First-principles data

| formula | space group | theory | net magnetic moment μ [μB/atom] |
|---|---|---|---|
| Co$_5$Ni$_3$SiGe$_3$ | No. 156 | r²SCAN | 0.36 |
| HfVO4 | Cm | GGA-PBEsol | 0.17 |